DFT results

rhombohedral Cr3Cu2AsS8 [#166], neutral H interstitial, supercell of 28 atoms by hybrid DFT (HSE06) => cell spin magnetic moment 16.8 Bohr magnetons, highest spin moment of any atom 2.902 Bohr magnetons